crystal, space group, case, functional, remark, result, experimental value
Mg2GeO4, No. 227, +2% biaxial strain in the (001) plane, LDA (VWN), -, theoretical smallest direct gap 3.108 eV, "Mg2GeO4 (spinel, Fd-3m): optical gap 5.1 eV (film, spectroscopic ellipsometry)"
ZrGe, Fm-3m, -, OFR2, -, density of states within about 0.2 eV of the Fermi level 0.234 states/eV per atom; mean Fermi velocity 4.814 10⁵ m/s, -
Ra2AsI, R-3m, -2% uniaxial strain along [11-20], DFT-r2SCAN, -, theoretical smallest direct gap 1.494 eV, -
NaLiZrF6, P312, -, RPA@r2SCAN, -, energy of mixing from Na2ZrF6 and Li2ZrF6 in the P-31m structure 15.84 meV/atom, -
GaMoOCl4, No. 5, -, PBEsol+DMFT, -, theoretical band gap 0.35 eV, -
Pd7Sr, No. 225, on the lattice of CaPd7, DFT-r2SCAN, -, resistivity at 300 K 18.6 μΩ cm, -
Cs3SO4F, No. 215, -, PBEsol+D4, -, lowest optical phonon at the zone centre (negative if imaginary) -27.28 cm⁻¹; mean electronic relative permittivity 2.503; long-wavelength refractive index (mean over directions) 1.582; birefringence (extraordinary less ordinary index) 0.000, -
Zr2S4Br3Cl, No. 1, -, SevenNet-0+D3(BJ) (machine-learned potential), -, lowest optical phonon at the zone centre (negative if imaginary) 57.64 cm⁻¹, -
Na2KCsTe2, No. 99, -1.2% biaxial strain in the (110) plane, DFT-HSE06, -, lattice constant a 5.198 Å; lattice constant c 8.374 Å; density 3.473 g/cm³; mean distance to the nearest neighbour 3.337 Å; shortest distance from K to its first shell of neighbours 3.753 Å; longest distance from K to its first shell of neighbours 3.873 Å, -
KHBr2, C2/c, -, DFT-PBEsol, -, lowest optical phonon at the zone centre (negative if imaginary) 20.18 cm⁻¹; mean electronic relative permittivity 2.693; long-wavelength refractive index (mean over directions) 1.641, -
MnCr3Hf2, No. 166, -, DFT-r2SCAN, -, theoretical band gap 0.00 eV, -
RhBa2, No. 225, on the lattice of Sr2Rh, PET-OMat-S (machine-learned potential), without LO-TO splitting, highest zone-center phonon 95 cm-1, -